Simulation summary

Calculations on an adatom of Al on free-standing monolayer GeSe (puckered) with HSE06 (remark: the same atoms are lower as another defect; such sites, shapes and spins missed their lab check) yield a net spin moment (charge +1) of 0.0 μB, a distance from the Al atom to its nearest neighbour, Ge (charge +1) of 2.69 Å, a height of the Al atom above the sheet's outer atomic plane (charge +1) of 1.64 Å, a Bader charge of the Al atom (charge +1) of 0.84 e, a net spin moment (charge 0) of 1 μB and a distance from the Al atom to its nearest neighbour, Se (charge 0) of 2.46 Å. Calculations on the V_O-W_Hf complex in baddeleyite-type HfO₂ (O site with Hf coordination number 3 and average bond distance 2.08 Å, supercell moment 3 μB for charge -1, 2 μB for charge -2) with HSE06 (remark: the spin is unsure; the host also self-traps holes; such values missed their lab check) yield an emission width at 0 K (hole capture at charge -2) of 0.48 eV.